Simulation summary

[CCSD(T)//ωB97X-D3(BJ)] gas-phase electron-impact dissociative ionization (SiF₃)₂O + e⁻ → SiF₃OSiF₂⁺ (rearranged) + F + 2e⁻, parent molecule: hexafluorodisiloxane (remark: not checked against measurements): thermodynamic threshold energy at 0 K = 15.42 eV
[r2SCAN-D4//ωB97X-D3(BJ)] gas-phase ion-pair formation e⁻ + ZnEt(NHMe) → ZnEt⁻ + NHMe⁺ (rearranged) + e⁻ (remark: not checked against measurements): thermodynamic threshold energy at 0 K = 8.47 eV
[B2GP-PLYP-D3(BJ)//ωB97X-D3(BJ)] the gas-phase dissociative ionization e⁻ + EtCOOH → CH3CH2CO + OH⁺ + 2 e⁻, parent molecule: propionic acid (remark: this method's mean absolute error is over its lab check's limit): thermodynamic threshold energy at 0 K = 17.50 eV
[ωB97M-V//ωB97X-D3(BJ)] the gas-phase ion-pair formation e⁻ + SnCl3(OAc) → SnCl2(OAc)⁺ + Cl⁻ + e⁻ (remark: not checked against measurements): thermodynamic threshold energy at 0 K = 7.54 eV
[CCSD(T)//ωB97X-D3(BJ)] F-atom loss on electron ionization of gaseous TaOF₃ (products: TaOF₂⁺ + F + 2 e⁻) (remark: not checked against measurements): thermodynamic threshold energy at 0 K = 15.50 eV
[B2GP-PLYP-D3(BJ)//ωB97X-D3(BJ)] dissociative attachment process e + MoCl₄ → Cl⁻ + MoCl₃ in the gas phase (remark: not checked against measurements): thermodynamic threshold energy at 0 K = -0.02 eV
[ωB97M-V//ωB97X-D3(BJ)] dissociative electron ionisation of an isolated AsH₃ molecule giving neutral AsH₂, H⁺ and 2 outgoing electrons: thermodynamic threshold energy at 0 K = 16.55 eV
[PBE0-D3(BJ)//ωB97X-D3(BJ)] ZnBr₂⁺ + ZnBr₂⁻ pair formation from an isolated [ZnBr₂]2 molecule under electron impact (remark: not checked against measurements): thermodynamic threshold energy at 0 K = 10.19 eV
[CCSD(T)//ωB97X-D3(BJ)] the gas-phase dissociative electron attachment e⁻ + Si(GeH3)Cl3 → Si(GeH3)Cl2⁻ + Cl (remark: not checked against measurements): thermodynamic threshold energy at 0 K = 2.03 eV
[ωB97M-V//ωB97X-D3(BJ)] dissociative attachment process e + C₂H₃ → H⁻ + C₂H₂ in the gas phase, parent molecule: vinyl radical (remark: not checked against measurements): thermodynamic threshold energy at 0 K = 0.77 eV
[CCSD(T)//ωB97X-D3(BJ)] dissociative attachment process e + RhOF₂ → F⁻ + RhOF in the gas phase (remark: not checked against measurements; some of this molecule's thresholds have a large triples correction): thermodynamic threshold energy at 0 K = 0.12 eV
[r2SCAN-D4//ωB97X-D3(BJ)] ionizing electron–HfF₂(NH₃) collision in the gas phase that yields the HfF₂ cation, a neutral NH₃ fragment and 2 free electrons (remark: not checked against measurements; the spin-orbit correction may lower a closed shell slightly too much): thermodynamic threshold energy at 0 K = 8.46 eV